First-principles data

PBEsol gives BBeIr2Sr (space group Fdd2) a bulk modulus of 145 GPa. r2SCAN gives Ir3P2SiZr3 (space group P-62m) a volume of 15.6 Å³/atom. r2SCAN gives As9SbSe3Si2Te3 (space group R3) a density of 4.34 g/cm³, an energy above competing phases of 55 meV/atom and a cohesive energy of 3.00 eV/atom. DD-r²SCANH predicts that delafossite CuO2Sm (remark: 4f levels left out) has an excess of the least direct gap over the band gap by DD-r2SCANH of 0.09 eV. HSE06 (with r²SCAN's spin-orbit coupling added) predicts that wurtzite beryllium telluride (space group P6_3mc) (gap: HSE06, wavelength: 498, thickness: 500) has a computed band gap with spin-orbit coupling of 2.60 eV and a computed excess of the least direct gap over the band gap with spin-orbit coupling of 0.66 eV. As measured, BeTe (F-43m) has a band gap of 2.8 eV. r²SCAN+rVV10 gives bismuth arsenide (space group Pnma) a volume of 28.4 Å³/atom. r2SCAN gives NiP (space group Pbca) a formation energy of -0.47 eV/atom. r²SCAN+rVV10 predicts that LiAl2O2N (space group Pmc21) has a hole self-trapping energy of 0.19 eV and a depth of the self-trapped hole's level of 0.90 eV.